DFT results

Ni8O7 (Fm-3m) / r2SCAN, with the LDA for the positron / positron lifetime in the defect-free lattice 107 ps